AsSe [P-3m1] by HSE06 => computed direct band gap 0.06 eV, computed Eg^SOC 0.00 eV [experimental value: AsSe (amorphous): optical gap 1.55 eV (298 K, photon energy where absorption coefficient is about 8 cm-1, optical transmission)]
Cs3La2NpSe6 [C2/m] by HSE06 => computed direct band gap 2.09 eV
CoInGa2O6 [C2/c] by HSE06 => computed direct band gap 3.19 eV
Ba3CaMo2O9 [C2] by HSE06 => computed direct band gap 1.37 eV
Tl2VBr4F2 [I4/mmm] by HSE06 => computed direct band gap 1.99 eV, computed Eg^SOC 1.94 eV
Ba5V2O4S8 [Cmce] by HSE06 => computed direct band gap 2.15 eV, computed Eg^SOC 2.13 eV
Rb2Ce2VSe6 [C2/m] by HSE06 => computed direct band gap 0.25 eV
C18H8N2 [P21/c] by HSE06 => computed direct band gap 2.67 eV, computed Eg^SOC 2.67 eV